Calculated properties

amorphous InGaZnO4, O atom (neighbours Zn at 1.89 Å (which has 4 O), Ga at 1.92 Å (4 O), Ga at 2.09 Å (6 O), In at 2.18 Å (6 O)), defect-free, quenched sample 6, 1 eV broadening, energy scale calibrated to ZnO's measured peak by LAK with a full core hole on r2SCAN geometries (remark: such values missed their lab check; a learned potential made the glass) -> O K-edge absorption threshold (taken at a cross-section of 0.25 Mb) 532.87 eV, normalized first moment of the O K-edge XAS spectrum over 528–548 eV 538.72 eV, photon energy of the 1st of 4 absorption maxima at the oxygen K edge 534.8 eV, O K-edge XAS peak position (peak 2 of 4) 538.7 eV, energy of the 3rd of 4 absorption maxima at the oxygen K edge 541.1 eV, photon energy of the 4th of 4 absorption maxima at the oxygen K edge 546.5 eV
amorphous indium gallium zinc oxide with an atomic ratio of In:Ga:Zn = 5:1:3, O atom (neighbours Zn at 1.98 Å (which has 5 O), Zn at 2.06 Å (4 O), In at 2.13 Å (5 O), In at 2.17 Å (6 O)), quenched, defect-free, sample ID 1, 1 eV broadening applied, energy calibrant: measured ZnO peak by r2SCAN with half a core hole (remark: such values missed their lab check; a learned potential made the glass) -> O K-edge absorption threshold (taken at a cross-section of 0.25 Mb) 531.78 eV, normalized first moment of the O K-edge XAS spectrum over 528–548 eV 538.47 eV, photon energy of the 1st of 3 absorption maxima at the oxygen K edge 533.6 eV, O K-edge XAS peak position (peak 2 of 3) 536.9 eV, energy of the 3rd of 3 absorption maxima at the oxygen K edge 540.7 eV
indium gallium oxide (amorphous, 1 In per 1 Ga), O atom (neighbours Ga at 1.83 Å (which has 4 O), Ga at 1.87 Å (4 O), In at 2.09 Å (5 O)), quenched, defect-free, sample ID 3, 1 eV broadening applied, energy calibrant: measured ZnO peak by LAK with a full core hole on r2SCAN geometries (remark: such values missed their lab check; a learned potential made the glass) -> O K-edge absorption threshold (taken at a cross-section of 0.25 Mb) 532.74 eV, normalized first moment of the O K-edge XAS spectrum over 528–548 eV 538.58 eV, photon energy of the 1st of 3 absorption maxima at the oxygen K edge 535.1 eV, O K-edge XAS peak position (peak 2 of 3) 537.1 eV, energy of the 3rd of 3 absorption maxima at the oxygen K edge 546.8 eV